When Ni₂CuSn (P3m1, trigonal) is calculated with DFT-LDA, the density of states within about 0.4 eV of the Fermi level is 0.591 states/eV per atom.

When CsNaSnN2 (P-4m2) is calculated with DFT (PBEsol), the density is 4.674 g/cm³, the mean distance to the nearest neighbour is 2.405 Å, the lattice constant a is 3.974 Å, the lattice constant c is 6.808 Å and the mean distance from the Na site to its 4 nearest neighbours is 2.228 Å.

We ran MACE-MPA-0 (machine-learned potential) on Al₅P₃As₂ (R3m, rhombohedral) and found that its lowest optical phonon at the zone centre (negative if imaginary) is 63.10 cm⁻¹.

When MgV₇O₁₂ (P1, triclinic) is calculated with PBE+U, the volume is 10.8 Å³/atom.

We ran DFT (PBE) on a 2D slab of Ga₂SeS (+3% biaxial strain in its plane) (remark: doubtful) and found that its hole mass (harmonic mean over directions) is 2.361 m_e.

We ran DFT-LDA on a 2D slab of CdSeMoO₆ and found that its calculated smallest direct gap is 3.402 eV.

We ran DFT-LDA on In₄Se₃S (Pm3̄m, cubic) (-1.5% uniaxial strain along [111]) (remark: without LO-TO splitting) and found that its highest zone-center phonon frequency is 165 cm-1.

When LaTiO₂Se (P4/mmm, tetragonal) is calculated with MACE-MPA-0 (machine-learned potential), the shear modulus (Hill average) is 38.64 GPa, the Young's modulus (Hill average) is 105.8 GPa, the elastic constant C11 is 248.1 GPa, the elastic constant C12 is 164.2 GPa, the elastic constant C13 is 48.53 GPa and the elastic constant C33 is 228.3 GPa.